Compound  System  Theory  Remark  Result
surface reaction MoCl<sub>5</sub>_ads → MoCl<sub>4</sub>_ads + Cl_ads on Mo(110) with 5.3 × 10¹⁴ cm⁻² of preadsorbed CO  surface cell area 1.12 nm²  harmonic transition-state theory on rev-vdW-DF2  this method missed its lab check on clean surfaces' barriers; any barrier to entering the layer is left out; may be too fast, as any rise to the separated fragments isn't counted  log10 of the reaction probability per collision from the gas (300 °C, if the layer doesn't block it) 0.0
bare monoclinic HfO2(-111)  one impact of a neutral 50 eV Ar atom, incident at 55° from the normal, on a line that passes 1.49 Å from O 0.6 Å below the top and 0.70 Å from Hf 0.9 Å below the top, slab at 0 K  r2SCAN molecular dynamics  one trajectory, not a mean  greatest depth of the Ar (below the host's highest atom, negative above it) 0.16 Å; closest approach of the projectile to any Hf atom 1.56 Å; closest approach of the projectile to any O atom 1.57 Å; greatest recoil energy of any of the slab's O atoms 7.78 eV; greatest recoil energy of any of the slab's Hf atoms 9.54 eV
AlN(0001)-2x2 (clean, with Al adatoms)  reaction B(C2H5)3(g) → B(C2H5)2* + C2H5* (dissociative adsorption; B(C2H5)2 goes to the Al adatom and C2H5 to the Al rest atom) at an adatom and the nearest rest atom (bare Al and bare Al), 1.00 nm² supercell  rev-vdW-DF2//r2SCAN+rVV10  r2SCAN+rVV10 missed its lab check on barriers  activation barrier (from the adsorbed state) 0.71 eV; transition-state energy (relative to the separated reactants) -0.58 eV; reverse barrier 0.43 eV; overall barrier (largest rise from any state to a later one) 0.71 eV
N dangling bond (backed by two Si) with added F near the interface of Si<sub>3</sub>N<sub>4</sub> on the polar faces of Al<sub>0.25</sub>Ga<sub>0.75</sub>N  3.3 Å into amorphous Si<sub>3</sub>N<sub>4</sub> from interface 1 (metal-polar Al<sub>0.25</sub>Ga<sub>0.75</sub>N(0001)/Si<sub>3</sub>N<sub>4</sub>)  TASK  one site in one model; shallow levels aren't counted; a lower structure may be missing; the passivant doesn't stay bonded at the defect; the defect moves or rebonds away from this site; a nearby site is lower; a lower state of another sort isn't counted  stable charge with the Fermi level at the VBM of Al0.25Ga0.75N 0.00 e; stable charge with the Fermi level at the CBM of Al0.25Ga0.75N -2 e